Computed values

Task: estimate the RPBE//r2SCAN+rVV10 result for the removal of one surface atom as Zr(g) on bare ZrN(100) (0.84 nm² cell) (remark: not checked against measurements; an upper bound).
Answer: removal energy (at the easiest site found, with any ligands taken from the surface) 8.31 eV

Q: What does HSE06//r2SCAN+rVV10 give for the removal of one surface atom as H2O(g) on hydroxylated β-Ga2O3(010) (5.8 terminal and 5.8 bridging OH/nm²) after adsorption of 2.9 HF/nm² (in-plane supercell area: 1.37 nm2) (remark: not checked against measurements; an upper bound; the starting surface has a lower form)?
A: The removal energy (at the easiest site found, with any ligands taken from the surface) is 0.68 eV.